| compound | system | functional | remark | result |
|---|---|---|---|---|
| SiO2(101) surface (α-cristobalite) bearing 4.9 OH/nm² as single silanols | reaction O-Hf(C5H5)(NMe2)2* + NH3 → O-Hf(NH2)(NMe2)2* + CpH (co-reactant's ligand exchange; following O-H* + HfCp(NMe2)3 → O-Hf(C5H5)(NMe2)2* + HNMe2; the grafted Hf is bonded to one O of the surface), 1.63 nm² cell | HSE06-D3(BJ)//r2SCAN+rVV10 | not checked against measurements | ΔE_ads before reaction (negative if bound) -0.73 eV; E(separated products) − E(separated reactants) 0.98 eV; reaction energy from separated reactants to separated products, best site found 0.77 eV; reaction energy ΔE, separated reactants → adsorbed products (before desorption) 0.42 eV; desorption energy E_des (gaseous product) 0.56 eV |
| otherwise Cl-covered Si(001) with a (2×1) reconstruction | reaction GeH3CH3(g) → GeH2CH3* + H* (dissociative adsorption) at the two atoms of one dimer (bare Si and bare Si), 2.36 nm² cell | HSE06-D3(BJ)//r2SCAN+rVV10 | not checked against measurements | ΔE_ads before reaction (negative if bound) -0.96 eV; reaction energy ΔE, separated reactants → product -2.76 eV |
| (100) germanium with a 2×1 dimer reconstruction and every dimer atom singly H-terminated | etch step (*Ge)GeF3 + HF(g) → *GeH + GeF4(g) (HF breaking the last Ge-Ge back bond; once the site has reacted with 2 HF), 1.28 nm² cell | HSE06-D3(BJ)//r2SCAN+rVV10 | not checked against measurements | energy of adsorption before reaction (negative = favourable) -0.36 eV |
| Si0.5Ge0.5(100) (2×1) reconstruction with one H on each atom of the dimers | etch step H2O2(g) → H2O (near the surface, with no covalent bond to it) + O (on its neighbour Ge and the site's own Si), with the surface's Ge-Si parted (the first reaction of H2O2 near the Si-Ge dimer bond of (*Ge)2(*GeH)SiH), at a site where one Si atom starts bonded to H at 1.49, Ge at 2.38, Ge at 2.39, Ge at 2.44 Å, 1.22 nm² cell | r2SCAN+rVV10 | not checked against measurements; one random arrangement of the alloy | adsorption energy of the reactant in the initial state, negative when bound -0.27 eV; ΔE_rxn (separated reactants → product) -4.25 eV |